First-principles data

Within DFT (r2SCAN), CuSb (P63/mmc) is found to have an interband ε2 (3 eV) of 7.5 and an interband ε2 (5 eV) of 6.0.

LaTi2Ir2 (I4/mmm, #139) was studied in DFT (r2SCAN), where its interband ε2 (0.5 eV) equals 58, its interband ε2 (0.75 eV) equals 30, its interband ε2 (1 eV) equals 25, its interband ε2 (1.25 eV) equals 24, its interband ε2 (1.5 eV) equals 26 and its interband ε2 (2 eV) equals 21.

Within DFT (r2SCAN), W2Pd3Pt (Pmm2, #25) is found to have an interband ε2 (0.5 eV) of 34, an interband ε2 (0.75 eV) of 27, an interband ε2 (1 eV) of 30, an interband ε2 (1.25 eV) of 39, an interband ε2 (1.5 eV) of 35 and an interband ε2 (2 eV) of 28.

Sc3TiC2Se2 (P3m1) was studied in DFT (r2SCAN), where its interband ε2 (3 eV) equals 9.5 and its interband ε2 (5 eV) equals 9.5.

Within DFT (r2SCAN), AgAl6 (R-3, #148) is found to have an interband ε2 (3 eV) of 10 and an interband ε2 (5 eV) of 2.0.

vanadium (V) (P63/mmc, #194) was studied in DFT (r2SCAN), where its interband ε2 (0.5 eV) equals 68, its interband ε2 (0.75 eV) equals 58, its interband ε2 (1 eV) equals 62, its interband ε2 (1.25 eV) equals 58, its interband ε2 (1.5 eV) equals 54 and its interband ε2 (2 eV) equals 37.

Within DFT (r2SCAN), CuSe (Cmcm) is found to have an interband ε2 (3 eV) of 3.3 and an interband ε2 (5 eV) of 8.0.

Pt5Ag4 (I4/mmm) was studied in DFT (r2SCAN), where its interband ε2 (3 eV) equals 10 and its interband ε2 (5 eV) equals 5.0.

Within DFT (r2SCAN), CoRh3 (P63/mmc, #194) is found to have an interband ε2 (3 eV) of 19 and an interband ε2 (5 eV) of 5.7.

La2ZnAl3 (P63/mmc, #194) was studied in DFT (r2SCAN), where its interband ε2 (0.5 eV) equals 118, its interband ε2 (0.75 eV) equals 53, its interband ε2 (1 eV) equals 31, its interband ε2 (1.25 eV) equals 39, its interband ε2 (1.5 eV) equals 28 and its interband ε2 (2 eV) equals 28.

Zr2Co3Ni (R-3m, #166) was studied in DFT (r2SCAN), where its interband ε2 (3 eV) equals 19 and its interband ε2 (5 eV) equals 8.5.

Within DFT (r2SCAN), Tb4MgIr (F-43m, #216) is found to have an interband ε2 (3 eV) of 11 and an interband ε2 (5 eV) of 5.5.

NiCo2Se4 (Fd-3m) was studied in DFT (r2SCAN), where its interband ε2 (3 eV) equals 12 and its interband ε2 (5 eV) equals 5.0.

Within DFT (r2SCAN), Ru3P2 (P-3m1, #164) is found to have an interband ε2 (3 eV) of 18 and an interband ε2 (5 eV) of 11.

Within DFT (r2SCAN), MoIrZn (P4mm, #99) is found to have an interband ε2 (3 eV) of 27 and an interband ε2 (5 eV) of 12.

Within DFT (r2SCAN), ScIr6Ga5 (Immm, #71) is found to have an interband ε2 (3 eV) of 15 and an interband ε2 (5 eV) of 10.

Within DFT (r2SCAN), Sc4PdAg (F-43m, #216) is found to have an interband ε2 (3 eV) of 10 and an interband ε2 (5 eV) of 6.1.

Within DFT (r2SCAN), BaMg2In2 (P4/mmm, #123) is found to have an interband ε2 (3 eV) of 10 and an interband ε2 (5 eV) of 3.1.

Ca3Co4Ga4 (I-43m, #217) was studied in DFT (r2SCAN), where its interband ε2 (0.5 eV) equals 63, its interband ε2 (0.75 eV) equals 43, its interband ε2 (1 eV) equals 36, its interband ε2 (1.25 eV) equals 31, its interband ε2 (1.5 eV) equals 22 and its interband ε2 (2 eV) equals 16.

Within DFT (r2SCAN), Fe2P-type Mn2P (P-62m) is found to have an interband ε2 (0.5 eV) of 64, an interband ε2 (0.75 eV) of 50, an interband ε2 (1 eV) of 26, an interband ε2 (1.25 eV) of 28, an interband ε2 (1.5 eV) of 27 and an interband ε2 (2 eV) of 20.

SrGaSn (P63/mmc, #194) was studied in DFT (r2SCAN), where its interband ε2 (3 eV) equals 16 and its interband ε2 (5 eV) equals 6.4.

Within DFT (r2SCAN), Ca2Co2RhIr2B4 (Fmmm) is found to have an interband ε2 (0.5 eV) of 24, an interband ε2 (0.75 eV) of 24, an interband ε2 (1 eV) of 26, an interband ε2 (1.25 eV) of 27, an interband ε2 (1.5 eV) of 22 and an interband ε2 (2 eV) of 13.

Within DFT (r2SCAN), LaRh (P63/mmc, #194) is found to have an interband ε2 (3 eV) of 19 and an interband ε2 (5 eV) of 8.0.

RuIrPdPt (P4mm, #99) was studied in DFT (r2SCAN), where its interband ε2 (3 eV) equals 17 and its interband ε2 (5 eV) equals 4.8.